First-principles data

crystal; space group; case; theory; remark; ionization energy [eV]
orthorhombic Na₂PtO₂; No. 71; (010) slab, 4.6 Å film; rVV10; -; 2.81
Bi₃SbTe₆; -; sheet; optB86b-vdW; -; 5.41
Zr₃Se₂S₄; -; sheet; MS2; -; 6.44
orthorhombic ordered AlP₀.₆As₀.₄; No. 44; (100) slab, 5.9 Å film; r2SCAN; -; 5.69
BiSbSe₂Te; -; sheet; r2SCAN+D3(BJ)-ATM; -; 5.85
beta-gallium sesquioxide; No. 12; (100) slab, 12.1 Å film; PBE+D4; -; 7.13
tetragonal SrCa₂F₆; No. 139; (100) slab, 7.8 Å film; PBE+D3(BJ); -; 6.69
beta-Ge3N4; P63/m; (0001) surface, 6.2 Å film; PBE; -; 6.19
Janus SnSSe; -; sheet, 2 layers; rev-vdW-DF2; doubtful; 6.54
GeSc₂Te₄; -; sheet; LDA; -; 5.55
orthorhombic Ge₂PBr; No. 31; sheet, 1 layer; rev-vdW-DF2; -; 5.70
Bi₂OSe₂; -; sheet; HSE06@PBE; -; 5.60
RbInBr4; P21/c; (010) surface, 7.2 Å film; r2SCAN; -; 6.83
monoclinic In₃PAsSb; No. 8; (010) slab, 4.4 Å film; HSE06; -; 5.48
InGaZnO4; R3m; (11-20) surface, 5.0 Å film; PBE; -; 5.87
trigonal SiSSe; No. 156; sheet, 1 layer; r2SCAN+rVV10; doubtful; 6.25